Cs2Lu7CCl18 [No. 148]
functional: r2SCAN+rVV10
net magnetization: 0.016 T
DOS spin polarization at EF: 99 %